Simulation summary

We ran r2SCAN on Au8Zn2Al3 (Cmmm) and found that its shortest Au–Al bond length is 2.63 angstrom and its shortest Au–Zn bond length is 2.65 angstrom.

When C$_{12}$H$_{4}$B$_{2}$Br$_{2}$Cl$_{4}$ (C2/c) is calculated with r2SCAN+rVV10, the number of 3p electrons per chlorine atom in filled states is 5.1 and the occupied Cl 3p band center relative to the valence band maximum is -3.01 eV.

We ran r2SCAN on RuLa$_{3}$Ca (Pm$\bar{3}$m) and found that its absorption cross section per unit volume of a small sphere in water from 400 to 700 nm is 20 μm²/μm³ and its absorption cross section per unit volume of a small sphere in water from 700 to 1350 nm is 6.5 μm²/μm³.

When Mo$_{3}$Ta (Imma) is calculated with r2SCAN, the DOS(E$_{F}$) (with SOC) is 0.40 per eV per atom.